Computed values

Q: What does r2SCAN+rVV10 give for the Mössbauer hyperfine parameters of 121Sb in tetragonal SbOF3 (space group P42/mnm)?
A: The Sb isomer shift δ (vs. InSb) is 9.56 mm/s, the Sb quadrupole coupling constant is 6.88 mm/s, the electric field gradient Vzz at Sb is -15.7 ×10²¹ V/m² and the η of the EFG at Sb is 0.52.

Task: estimate the r2SCAN+rVV10 result for the Mössbauer hyperfine parameters of 121Sb in monoclinic MgSbS2Cl (space group C2/m).
Answer: Sb isomer shift δ (vs. InSb) -6.40 mm/s, Sb quadrupole coupling constant 9.64 mm/s, electric field gradient Vzz at Sb -22.0 ×10²¹ V/m² and η of the EFG at Sb 0.09

Task: estimate the r²SCAN result for the Mössbauer hyperfine parameters of 121Sb in cubic Cu12Sb4S13 (space group I-43m).
Answer: Sb isomer shift δ (vs. InSb) -3.37 mm/s, Sb quadrupole coupling constant 10.37 mm/s, electric field gradient Vzz at Sb -23.6 ×10²¹ V/m² and η of the EFG at Sb 0.00

Task: estimate the r2SCAN+rVV10 result for the Mössbauer hyperfine parameters of 121Sb in monoclinic Na3YSb2Te6 (space group C2/m).
Answer: Sb isomer shift δ (vs. InSb) -7.18 mm/s, Sb quadrupole coupling constant 0.30 mm/s, electric field gradient Vzz at Sb -0.69 ×10²¹ V/m² and η of the EFG at Sb 0.03

Q: What does r²SCAN give for the Mössbauer hyperfine parameters of 121Sb in half-Heusler HfRhSb?
A: The Sb isomer shift δ (vs. InSb) is 2.73 mm/s and the Sb quadrupole coupling constant is 0.00 mm/s.

Task: estimate the r²SCAN result for the Mössbauer hyperfine parameters of 121Sb in cubic silver(I) hexafluoroantimonate (space group Ia-3).
Answer: Sb isomer shift δ (vs. InSb) 9.72 mm/s, Sb quadrupole coupling constant 0.28 mm/s, electric field gradient Vzz at Sb -0.64 ×10²¹ V/m² and η of the EFG at Sb 0.00

Q: What does r2SCAN+rVV10 give for the Mössbauer hyperfine parameters of 121Sb in monoclinic AuSbTe (space group P21/c)?
A: The Sb isomer shift δ (vs. InSb) is -2.78 mm/s, the Sb quadrupole coupling constant is -8.72 mm/s, the electric field gradient Vzz at Sb is 19.9 ×10²¹ V/m² and the η of the EFG at Sb is 0.23.

Q: What does r²SCAN give for the Mössbauer hyperfine parameters of 121Sb in cubic Rh4BiSb12 (space group Im-3)?
A: The Sb isomer shift δ (vs. InSb) is -0.92 mm/s, the Sb quadrupole coupling constant is 7.66 mm/s, the electric field gradient Vzz at Sb is -17.5 ×10²¹ V/m² and the η of the EFG at Sb is 0.75.

Q: What does r2SCAN+rVV10 give for the 121Sb Mössbauer spectrum of Au4Bi3Sb (space group Pm-3m)?
A: The Sb isomer shift δ (vs. InSb) is -2.27 mm/s and the Sb quadrupole coupling constant is 0.00 mm/s.

Q: What does r²SCAN give for the Mössbauer hyperfine parameters of 121Sb in orthorhombic PdPt5Sb2 (space group Pbam)?
A: The Sb isomer shift δ (vs. InSb) is 0.78 mm/s, the Sb quadrupole coupling constant is 3.10 mm/s, the electric field gradient Vzz at Sb is -7.08 ×10²¹ V/m² and the η of the EFG at Sb is 0.56.

Q: What does r²SCAN give for the Mössbauer hyperfine parameters of 121Sb in filled skutterudite LaFe4Sb12?
A: The Sb isomer shift δ (vs. InSb) is -0.55 mm/s, the Sb quadrupole coupling constant is 7.84 mm/s, the electric field gradient Vzz at Sb is -17.9 ×10²¹ V/m² and the η of the EFG at Sb is 0.39.

Q: What does r²SCAN give for the Mössbauer hyperfine parameters of 121Sb in orthorhombic CuPtSbS2 (space group Cmc21)?
A: The Sb isomer shift δ (vs. InSb) is -0.10 mm/s, the Sb quadrupole coupling constant is -10.61 mm/s, the electric field gradient Vzz at Sb is 24.2 ×10²¹ V/m² and the η of the EFG at Sb is 0.11.